MACE-MPA-0 (machine-learned potential) run on BaLaFe2O6 [Fm-3m] (remark: doubtful: the cell and its end members may not have kept one structure) finished: E_mix (ref. BaFeO3 and LaFeO3, both Pm-3m) = -36.62 meV atom⁻¹